With r2SCAN with semicore states, we obtain for an O atom (bonded to 3 Ga at 1.87 to 1.93 Å) in a-InGaZnO4 (melt-quench model no. 3, without defects) (remark: such values missed their lab check; a learned potential made the glass) a quadrupole coupling C_Q of ¹⁷O of 5.22 MHz.